formula, space group, system, theory, remark, result
C, Fd-3m, "interstitial Fe, charge -1, 1 unpaired electron, no free-carrier scattering", HSE06 (partly with r2SCAN force constants) + T-matrix and Boltzmann transport, "the same calculation in r2SCAN missed its lab check on dopants that give free carriers; leaves out scattering by the defect's spin or reorientation; rough, as its spin state depends on the k-points", defect concentration for a 10% reduction in lattice thermal conductivity at 300 K 7.2e+17 per cm³; defect concentration for a 50% reduction in lattice thermal conductivity at 300 K 8.1e+18 per cm³
reconstructed clean β-Si3N4(0001) surface after replacement of 4.0 N atoms per nm² with 3 Cl each, -, 1.50 nm² slab cell, RPBE//r2SCAN+rVV10, "a rebuilt layer, which a real surface needn't reach", "ΔV_vac relative to the unmodified surface, referenced to the bulk-like potential in the slab interior 0.80 eV"
single layer of SnS-type SnSe, -, "uniaxial strain ε = -2% (armchair), other in-plane axis fixed, optimized from a polar initial guess", LDA, not checked against measurements; it has no polar well, "armchair lattice constant 4.113 angstrom; lattice constant along the zigzag direction 4.198 angstrom; thickness t between the top and bottom planes of atoms 2.73 angstrom; polar metal displacement (armchair direction) -0.001 angstrom; armchair component of the 2D stress (tension taken as positive) -1.18 N/m; 2D membrane stress in the zigzag (ZZ) direction (+ tensile, − compressive) -0.73 N/m"
bare Ru(0001), -, "C atom (bonded to 3 H and C) of intact adsorbed EtCOOH, coverage 0.99 per nm²", RPBE ΔSCF on r2SCAN+rVV10 geometries, not checked against measurements; the hole is probably overscreened in this small cell, "C 1s binding energy shift relative to C bonded to 3 H and C in gas-phase propionic acid, after adding the work function of the adsorbate-free surface -0.48 eV"